Calculations on Pb5SnTe6 [C2/m, No. 12] with SCAN+rVV10 yield a volume of 33.5 Å³/atom.

With PBEsol, we obtain for Ba4MgAl [P4/mmm] a volume of 43.8 Å³/atom.

Calculations on Ti6PtAg [Pm-3, No. 200] with PBEsol yield a volume of 15.8 Å³/atom.

Calculations on AuGaTe2 [I-42d, No. 122] ([110] axis strained uniaxially by +2.4%) with r2SCAN yield a volume of 30.3 Å³/atom.